Computed values

* hexagonal La2O3 (P-3m1), Ni on La's site, charge -2, spin 1/2, about C1 symmetry, nucleus: La with 7 O at 2.37 to 2.72 Å and 1 Ni at 3.02 Å, 3.02 Å from the atom with the most spin: DFT-HSE06 (remark: hardly checked against measurements for such a metal; the isotropic part lacks core polarization) principal ¹³⁹La hyperfine value (smallest in size) -4.93 MHz, principal ¹³⁹La hyperfine value (middle in size) -5.27 MHz, principal ¹³⁹La hyperfine value (largest in size) -7.07 MHz
* corundum (aluminum oxide), complex of a Hf substitutional on Al and a La substitutional on Al, charge 0, spin 1/2, about C3 symmetry, nucleus: La with 9 O at 2.16 to 2.98 Å, part of the defect, 3.0 Å from the atom with the most spin: DFT-HSE06 (remark: hardly checked against measurements for such a metal; the isotropic part lacks core polarization) principal ¹³⁹La hyperfine value (smallest in size) 15.8 MHz, principal ¹³⁹La hyperfine value (middle in size) 15.8 MHz, principal ¹³⁹La hyperfine value (largest in size) 31.8 MHz